First-principles data

Calculations on a substitutional Hf impurity at the Ru site in B2 VRu (#221) (with 12.5% hafnium) with r2SCAN meta-GGA yield a density of states within about 0.4 eV of the Fermi energy of 1.238 states/eV per atom.
With HSE06 hybrid DFT, we obtain for neutral antisite Sn on the Rh sublattice (site 1 of 3) in Sr2Rh4AgSn3 (#115) (calculated in a cell of 30 atoms) a density of states within about 0.4 eV of the Fermi energy of 0.403 states/eV per atom.
With DFT (PBEsol), we obtain for a substitutional Cd impurity at the In site in Yb2Pd2In (#127) (substituted fraction x = 1/6) (remark: doubtful) a density of states within about 0.4 eV of the Fermi energy of 0.360 states/eV per atom.
With DFT (PBEsol), we obtain for a neutral Y-site vacancy in Y2FeAl4Ge2 (#139) (calculated in a cell of 36 atoms) a density of states within about 0.4 eV of the Fermi energy of 0.459 states/eV per atom.
With HSE06 hybrid DFT, we obtain for HfTiAl4 (#216) a density of states within about 0.4 eV of the Fermi energy of 0.252 states/eV per atom.
With HSE06 hybrid DFT, we obtain for WPd2 (#139) a density of states within about 0.4 eV of the Fermi energy of 0.538 states/eV per atom.
With r2SCAN meta-GGA, we obtain for Ga substituting for Au in purple plague (AuAl2) (Fm-3m) (5% Ga) a density of states within about 0.4 eV of the Fermi energy of 0.266 states/eV per atom.
With r2SCAN meta-GGA, we obtain for ScGe2BiTe5 (#160) a density of states within about 0.4 eV of the Fermi energy of 0.214 states/eV per atom.
With r2SCAN meta-GGA, we obtain for a neutral Zr-site vacancy (next to 6 Se) in ZrPtSe2Te2 (#156) (calculated in a cell of 36 atoms) a density of states within about 0.4 eV of the Fermi energy of 0.321 states/eV per atom.
Calculations on a substitutional Ti impurity at the Mn site in VMnGaC (#164) (substituted fraction x = 1/8) with DFT (PBEsol) yield a density of states within about 0.4 eV of the Fermi energy of 0.621 states/eV per atom, a spin polarisation of the electronic states near the Fermi level of 3.09 %, a total spin magnetic moment of the cell of 13.96 μ_B and a maximum site-projected spin moment of 1.930 μ_B.
With HSEsol, we obtain for a substitutional Sc impurity at the Nb site (site 3 of 3) in Nb3WS8 (#8) (substituted fraction x = 1/12) a density of states within about 0.4 eV of the Fermi energy of 0.372 states/eV per atom.
Calculations on Co6BSnPb (F-43m) with r2SCAN meta-GGA yield a density of states within about 0.4 eV of the Fermi energy of 0.767 states/eV per atom, a spin polarisation of the electronic states near the Fermi level of -58.29 %, a maximum site-projected spin moment of 1.616 μ_B and a formation energy referenced to the Fm-3m phases of Co6BSn2 and Co6BPb2 of 13.33 meV/atom.